First-principles data

one Pt atom filling a monovacancy 4.4 Å beneath the Ru(10-11) surface
functional: rev-vdW-DF2
height of Pt above the clean surface's top atoms: -4.36 Å
displacement of Pt from the lattice site: 0.01 Å
distance from Pt to the nearest Ru: 2.67 Å
Bader charge of Pt: -0.49 e
largest displacement of a host atom: 0.06 Å

Pt_Ni defect 1.6 Å beneath the Ni/Si-terminated (010) surface of NiSi, indices refer to a cell with b < a < c
functional: rev-vdW-DF2
height of Pt above the clean surface's top atoms: -1.53 Å
displacement of Pt from the lattice site: 0.12 Å
distance from Pt to the nearest Si: 2.38 Å
distance from Pt to the nearest Ni: 2.66 Å
Bader charge of Pt: -1.47 e
largest displacement of a host atom: 0.22 Å